Compound & Theory & Remark & Result \\
\hline
cubic TaC (100)/cubic HfO2 (111) interface & r2SCAN+rVV10 with HSE06 band edges & this method failed a lab check: a barrier's change between two metals on one substrate & electron barrier 1.02 eV; hole barrier 4.41 eV \\
crystalline MoRu/amorphous HfSiO4, interfacial oxygen 4.5 nm⁻² & r²SCAN & a learned potential made the glass & work function of the parted electrode 5.112 eV; unrelaxed work of separation 1.417 J/m² \\
Pd(111) on SrF2(110) (fluorite structure) & r2SCAN+rVV10 with HSE06 band edges & - & electron barrier 4.85 eV \\
Zr-terminated SrZrO3 (101) (orthorhombic perovskite type) with an Ir (111) overlayer & r2SCAN+rVV10 with HSE06 band edges & - & electron barrier 2.48 eV \\